Simulation summary

* HfAl2O5 (amorphous), reaction Hf-O + NH3 → Hf-NH2 + H-O of one molecule with one Hf-O bond, representative Hf–O bond of 2 Å, attacked Hf 7-coordinated by O, leaving O bonded to 1 Al and 2 Hf at 103° and 121° to the bond, product state: r²SCAN+rVV10 (remark: a learned potential made the glass; other bonds change too; the attacked bond doesn't fully break) Hf–O distance (attacked atom to leaving atom) 2.15 angstrom, interatomic distance from the attacked Hf center to the N of the reacting molecule 2.15 angstrom, distance between the attacking molecule's nitrogen and the transferring hydrogen 2.84 angstrom, distance of the transferred hydrogen atom from the leaving oxygen atom 1.01 angstrom